Computed values

Q: What does GGA-PBE give for hexagonal InNaPt in P-62m?
A: The cell volume per atom is 21.8 Å³ per atom.